Hf3NbCo8 (R3m) / r2SCAN / total magnetic moment per atom: 0.8 μ_B/atom
Fe14CoNi (Cmmm) / r2SCAN / E_form: -0.1 eV per atom
BiInTeO6 (P-31c) / r2SCAN / 6s-projected electron count per Bi site in the occupied bands: 1.8 / centroid of the occupied Bi 6s PDOS (E_VBM = 0): -8.28 eV / 6p-projected electron count per Bi site in the occupied bands: 1.2 / centroid of the occupied Bi 6p PDOS (E_VBM = 0): -4.19 eV / 5s-projected electron count per In site in the occupied bands: 0.5 / centroid of the occupied In 5s PDOS (E_VBM = 0): -5.48 eV
RbLa9Ir4O24 (I4/m) / r2SCAN / unsigned on-site spin magnetic moment (Ir, w/ SOC): 0.72 Bohr magnetons
Ba4P2Se (I41/amd) / r²SCAN+rVV10 / B/G ratio: 3.08 / longitudinal sound velocity vL: 2.82 km/s / vt: 1.34 km/s / average speed of sound: 1.51 km/s / Debye temp.: 133 K / amorphous limit of the lattice thermal conductivity: 0.27 W/m-K
Rh2Pt3Cu (P4/mmm) / r2SCAN / bare intraband plasma frequency ħω_p: 5.96 eV / minimum unscreened plasma energy over polarizations: 5.23 eV / −ε′/ε″ (633 nm): 0.96 / total solar absorptance of an opaque surface: 21 % / luminous transmittance of a 10 nm thick film: 15 % / spectral width of the hyperbolic regime: 0.00 eV
SrZn2SnGe (I4mm) / r2SCAN / ε″ (interband, 3 eV): 18 / ε″ (interband, 5 eV): 5.8
Fe2Pd8Sb (C2/m) / r2SCAN / modulus of rigidity: 46.8 GPa / modulus of elasticity: 128 GPa / Poisson's ratio: 0.37 / D_calc: 10.9 g cm⁻³ / hydrostatic bulk modulus: 166 GPa / universal elastic anisotropy (AU): 1.1